First-principles data

AgMgF5 (space group P21/m) by r²SCAN with independent particles and HSE06's gap, at 589 nm => birefringence at 589 nm, if that lies below the direct gap 0.467, refractive index at 589 nm, if that lies below the direct gap 1.71
monoclinic Pb2NaSbTe4 (space group C2/m, No. 12) by r2SCAN meta-GGA => energy of formation -0.5 eV per atom